Task: estimate the PBEsol result for Ga2HfMgO6 (space group R3).
Answer: 50th-percentile optical transition energy 9.219 eV

Q: What does TASK give for AgAlGeS4 (space group I-4) (+2% uniaxial strain along [001])?
A: The 50th-percentile optical transition energy is 7.416 eV.

Task: estimate the GAM result for Al2As3Ga2N (space group P-4m2) (+2.25% biaxial strain in (001), no Poisson relaxation).
Answer: 50th-percentile optical transition energy 4.230 eV

Q: What does mBJ give for CaSnO3 (space group P4/mbm) (on the lattice of CaZrO3)?
A: The 50th-percentile optical transition energy is 9.925 eV.

Task: estimate the TASK result for ordered AgCNTe0.75S0.25 (space group Pm) ((001)-plane biaxial strain: +4.5%).
Answer: 50th-percentile optical transition energy 6.536 eV

Task: estimate the HSE06+BSE result for MoSe2 (space group P-6m2) (at 1.5 GPa).
Answer: 50th-percentile optical transition energy 3.730 eV

Task: estimate the PBEsol result for N3Sb (space group R3).
Answer: 50th-percentile optical transition energy 3.149 eV

Q: What does r2SCAN give for BiLi3Se4 (space group I-42m)?
A: The 50th-percentile optical transition energy is 3.936 eV.

Q: What does PBEsol give for CsF3Yb (space group Pm-3m) (remark: 4f levels left out)?
A: The 50th-percentile optical transition energy is 13.68 eV.

Q: What does r2SCAN give for Cd5S4Se (space group I4/m)?
A: The 50th-percentile optical transition energy is 4.864 eV.

Task: estimate the r2SCAN result for Ca2Si3O8 (space group C2/m) (+1% biaxial strain in the (001) plane, other dimensions held).
Answer: 50th-percentile optical transition energy 12.96 eV, energy difference ΔE with respect to the unstrained lattice 1.935 meV atom⁻¹ and avg. in-plane stress (+ = tension) 3.439 GPa

Task: estimate the Hartree-Fock result for BaBi2O5Pd (space group P4/mbm).
Answer: 50th-percentile optical transition energy 14.89 eV

Task: estimate the GW (G₀W₀@r2SCAN) result for Sr2FeAsO6 (space group I4/m) (spins alternating (101) planes) (remark: doubtful: differences from other cells or methods may come from unequal k-meshes, smearings or other settings).
Answer: 50th-percentile optical transition energy 9.336 eV

Task: estimate the HSE06+BSE result for Cd3GeS3Te (space group Amm2) (on the lattice of Cd3SnS3Te).
Answer: 50th-percentile optical transition energy 3.343 eV

Task: estimate the MN15-L result for InNbO4 (space group P2/c).
Answer: 50th-percentile optical transition energy 7.889 eV

Q: What does BEEF-vdW give for Kr (space group Fm-3m) (under 8 GPa)?
A: The 50th-percentile optical transition energy is 12.86 eV.